compound  symmetry  theory  effective mass of electrons [mₑ]
α-MgCl2  R-3m, No. 166  PBE+D3(BJ)  0.38